Calculated properties

the Ti-Au-Zn-Al compound TiAuZnAl (Pmmm) was studied in HSE06 (remark: without LO-TO splitting), where its highest optical phonon frequency at Γ equals 334 1/cm.